Computed values

When rhombohedral N8NbTi7 [R-3m, #166] is calculated with DFT (PBEsol), the formation enthalpy is -1.83 eV/atom.
When a neutral Co-on-Gd antisite in Gd3CoAlS7 [P63] (24-atom cell, from the pure elements) is calculated with DFT (PBEsol), the ΔE_f is 5.58 eV.